DFT results

V_O + 1H defect complex in low-density a-InGaZnO4, ρ = 5.53 g cm⁻³ was studied in HISS (remark: a learned potential made the glass; not checked against measurements), where its standard deviation over vacancy sites of the energy change per H on trapping H from H2 gas, charge 0 for the empty and +1 for the filled vacancy, Fermi level at the conduction band minimum (CBM) equals 0.45 eV and its standard deviation over vacancy sites of the energy change per H on trapping H from H2 gas, charge +2 for the empty and +1 for the filled vacancy, Fermi level at the conduction band minimum (CBM) equals 0.47 eV.
The reaction O-H* + RuO4 → O-RuO3(OH)* at a full inhibitor layer of butyltrihydroxysilane (bound by Si(nBu)(OH)3 + H* → SiC4H11O2* + H2O; 2.8 per nm²), less one molecule per cell, on amorphous SiO2 surface bearing 4.1 OH groups per nm² (1.45 nm² supercell, gas pressure 10 Pa) was studied in transition-state theory on r2SCAN+rVV10 (remark: not checked against measurements; one patch of a glass that a learned potential made; the slab has a lower form; with estimated vibrations), where its lg(A/s⁻¹) for the forward reaction of the adsorbed reactant, T = 250 °C equals 11.2 and its log10 of the rate constant from the adsorbed state in s⁻¹ at 250 °C equals 0.2.